{"compound": "otherwise clean Si(001)-2×1", "system": "band of the bend of SiH bonded to three Si (2 modes per cell) at the reacting site before the step H* + Cl* → HCl(g) (at neighbouring atoms of two dimers in one row (Si-H and Ge-Cl)), 2.4 nm² cell", "method": "rev-vdW-DF2", "intensity-weighted average harmonic wavenumber [cm-1]": 573}